DFT results

Compound, Space group, Theory, Calculated minimum direct band gap [eV]
tetragonal Cl2 Cs2 F4 Pt1, I4/mmm, hybrid DFT (HSE06), 3.587